rev-vdW-DF2//r2SCAN+rVV10 predicts that the etch step (*Si)2SiBr2 + Br(g) → (*Si)SiBr3 + *Si• (Br• breaking the Si-Si back bond; once the site has reacted with 1 HBr) on Si(111) whose top-layer Si atoms each carry one H (cell area 1.15 nm²) (remark: r2SCAN+rVV10 missed its lab check on barriers; its electronic state is in doubt; semilocal DFT tends to lower or remove radicals' barriers; the path was followed in a higher electronic state; the saddle covers only a later part of the step; the saddle covers only part of the step) has a reverse activation energy of 0.18 eV.
HSE06-D3(BJ)//r2SCAN+rVV10 with a ωB97M-V cluster correction gives the etch step (*O)SiF3 + HF(g) + HF(g) → *OH + HF(g) + SiF4(g) (HF breaking the last Si-O back bond, with a second HF as the proton's relay; once the site has reacted with 1 HF) on α-quartz SiO₂(0001) with a surface F density of 9.7 nm⁻² (in-plane cell area of 1.44 nm²) (remark: r2SCAN+rVV10 missed its lab check on barriers; a higher saddle may lie on the way; the saddle covers only a later part of the step; the saddle covers only part of the step) an E(TS) − E(adsorbed products) of 1.71 eV.